DFT results

Calculations on 3-fold V_O beside the dopant in Sc-doped HfO2 (4 nm) on SiO2 (3 nm) with VASP (PBEsol, Makov-Payne) yield a binding energy E_bind of 0.920 eV, a program/erase window of 4.01 V, a log10 of the retention time in seconds of 4.10 and a log₁₀(t_erase/s) of -2.64.